Cu$_8$Sb (I4/mmm, tetragonal), neutral B interstitial, 27-atom supercell | HSE06 | density of electronic states g(E) within roughly 0.4 eV on either side of the Fermi level 0.245 states/eV per atom